DFT results

- La5Au2 (space group C2/c): r²SCAN ρλ product along the least favorable axis 34.6 ×10⁻¹⁶ Ω m²
- Ca2Ni3PdP4 (space group P-4m2): r²SCAN (remark: metallic, and in good metals electrons carry most of the heat) B/G 2.38, speed of longitudinal sound waves 6.02 km/s, v_t 3.12 km/s, Debye-averaged speed of sound 3.50 km/s, θ_D 423 K, minimal lattice thermal conductivity (k_min) 1.1 W m-1 K-1
- RbCeCu2F8 (space group I422): r²SCAN+U heat of formation -2.91 eV/atom
- TiMo2AlC2 (space group P63/mmc): r²SCAN ρλ product along the least favorable axis 32.5 ×10⁻¹⁶ Ω m²
- Mg5CrS6 (space group C2/m): r²SCAN mean-field ordering temperature 18 K, θ_CW -14 K, magnon bandwidth W 2.6 meV, max. magnon speed 2.2 km/s
- C16H18O3 (space group P21): r²SCAN+rVV10 heat of formation -0.18 eV/atom
- Ni2IrZn (space group Pmm2): r²SCAN net spin magnetisation including spin-orbit coupling 0.00 μB per formula unit
- La2Pd3AgSn4 (space group P-4m2): r²SCAN heat of formation -0.77 eV/atom
- CaIn6Te10 (space group C2): r²SCAN+rVV10 average QTAIM charge of Ca 1.49 e, average QTAIM charge of In 0.79 e, average QTAIM charge of Te -0.63 e
- BaMnO(BO3) (space group Pnma): r²SCAN+U valence-band effective DOS at 300 K 3.2e+19 per cm³, energy separation to the next valence band of the same spin 0.33 eV, depth of the opposite-spin valence-band top below the VBM 1.11 eV
- TaAl (space group P21/m): r²SCAN L* 76, a* (CIELAB colour) 2, CIE 1976 b* coordinate 1, CIELAB chroma C* 2
- Mg3Co4Si4 (space group I-43m): r²SCAN reflection dip wavelength λ_dip 660 nm, reflectance R(λ_dip) 35 %
- TlAg2InSe4 (space group I-4): r²SCAN+rVV10 Tl 6s partial density of states at the Fermi level per eV per Tl atom 0.00, Tl 6p partial density of states at the Fermi level per eV per Tl atom 0.00, Ag 4d partial density of states at the Fermi level per eV per Ag atom 0.003, In 5s partial density of states at the Fermi level per eV per In atom 0.00, In 5p partial density of states at the Fermi level per eV per In atom 0.00, Se 4p partial density of states at the Fermi level per eV per Se atom 0.004
- LaPtCuSn2 (space group I-4m2): r²SCAN mean ε2 over 800–2500 nm (interband only, no Drude term) 19
- La2MgVO6 (space group P21/c): r²SCAN+U net magnetic moment μ 0.00 μ_B/atom
- SrGaSi (space group P-6m2): r²SCAN ε_2 at 3 eV excluding the intraband (Drude) term 12, ε_2 at 5 eV excluding the intraband (Drude) term 7.2
- Tl(IO3)3 (space group R-3): r²SCAN+rVV10 shortest I–O bond length 1.82 Å, shortest Tl–O bond length 2.23 Å
- NH4Sm(C2O4)(SO4)·H2O (space group P21/c): r²SCAN+rVV10 magnitude of C_Q(S) 1.86 MHz, maximum sulfur nuclear quadrupole resonance (NQR) frequency 1.04 MHz
- Ca3Pd6Sn2 (space group Im-3m): r²SCAN total DOS at the Fermi energy calculated with SOC 0.55 per eV per atom
- Y6Pd5Cu (space group Cmmm): r²SCAN shortest Y–Pd bond length 3.01 Å, shortest Y–Cu bond length 3.02 Å
- Ba(H2Se)(SeH)2 (space group Pmc21): r²SCAN+rVV10 mean atoms-in-molecules (AIM) basin volume for Ba 28.5 Å^3, mean atoms-in-molecules (AIM) basin volume for H 6.8 Å^3, mean atoms-in-molecules (AIM) basin volume for Se 35.5 Å^3
- NaH2PO4·2H2O (space group P212121): r²SCAN m*_DOS (electrons) 0.53 m₀, effective density of states in the conduction band at 300 K 9.8e+18 per cm³, gap to the next-higher conduction band 1.05 eV, valence-band hole effective mass 24 m₀, effective hole mass for density of states calculations 15 m₀, valence-band effective DOS at 300 K 1.5e+21 per cm³
- ZnB2S4O16 (space group P21/c): r²SCAN energy separation ΔE to the next valence band 0.00 eV
- ScCoGa2 (space group Pnma): r²SCAN mean ε2 over 800–2500 nm (interband only, no Drude term) 30